Calculations on SiF adsorbed on Co/Si-terminated CoSi2(110) with rev-vdW-DF2 yield a shortest interfacial Si–Co bond, adsorbate Si to surface Co of 2.53 Å, a shortest Si(adsorbate)–Si(surface) bond length of 2.59 Å and a d(F–Si) in the adsorbate of 1.62 Å.
Calculations on SiHCl2 adsorbed on Co/Si-terminated CoSi(100) precovered with 8.5 Cl per nm² (1.17 nm² cell) with rev-vdW-DF2 (remark: the surface itself rearranges; the layer rearranges into a higher form than its reference, and a lower one may exist) yield a shortest interfacial Si–Co bond, adsorbate Si to surface Co of 2.33 Å, a longest Cl–Si bond in the adsorbed species of 2.12 Å and a d(Si–H) in the adsorbate of 1.48 Å.